Q: What does r2SCAN meta-GGA give for a neutral Ni vacancy in Ir2Ni (space group Pnma) (24-atom cell, Ir-rich)?
A: The E_f is 1.8 eV.

Task: estimate the HSE06 hybrid DFT result for cubic Ta₃NbB₄ (space group Pm-3m, no. 221).
Answer: polycrystalline longitudinal sound velocity 6.432 km/s, speed of sound (shear waves, polycrystal) 3.753 km/s and Θ_D (elastic) 541.2 K

Task: estimate the r2SCAN meta-GGA result for Zn substituting for Ca in rhombohedral CaCrF₆ (space group R-3, no. 148) (1 in 4).
Answer: lattice parameter a 5.158 Å, length of lattice vector c 14.06 Å, mean distance between the dopant and its 6 nearest neighbours 2.057 Å and ΔV_atom/V_atom -5.717 %

Q: What does DFT (PBEsol) give for the (311) cubic VCo₃ surface (space group Pm-3m, no. 221) (6.3 Å film) (remark: doubtful)?
A: The surface energy per unit area is 3.5 J m⁻².

Task: estimate the PBEsol+DMFT result for monoclinic Rb₂VSe₅ (space group C2, no. 5) (remark: not the ground state).
Answer: maximum long-time d-shell magnetic moment in the paramagnetic phase 1.097 μB and max. d-shell μ_inst 1.920 μB

Q: What does r2SCAN meta-GGA give for the (001) surface of Ni4CuSe8 (space group F-43m) (14.8 Å film)?
A: The work function is 5.4 eV.

Q: What does HSE06 hybrid DFT give for tetragonal Pb₄SnTe₅ (space group I4/mmm, no. 139)?
A: The V/N is 34 Å^3/atom.

Task: estimate the HSEsol result for A15 V₃Pd.
Answer: electronic density of states near the Fermi level (within about 0.4 eV) 0.894 states/eV per atom